Calculated properties

Mg2Cd3S3Se2 in Imm2 was studied in r²SCAN, where its volume equals 25.6 Å³/atom. BaGeBi2 in Cmcm was studied in DFT-LDA, where its volume equals 30.6 Å³/atom. Ba3Ag2Sb4 in C2/m was studied in GGA-PBEsol, where its volume equals 31.8 Å³/atom. Within PET-OMat-S (machine-learned potential), RbCrSe2 in R-3m is found to have a volume of 25.3 Å³/atom. ordered SnS0.5Se0.5 in R3m was studied in rVV10, where its volume equals 28.7 Å³/atom. tungsten triselenide in P4/mbm was studied in rev-vdW-DF2, where its volume equals 34.8 Å³/atom. Within MACE-MPA-0+D3(BJ) (machine-learned potential), Cd4AsSe2I in Ama2 is found to have a volume of 31.1 Å³/atom. Within r2SCAN+D3(BJ), AsAl4B3N8 in P3m1 is found to have a volume of 13.1 Å³/atom.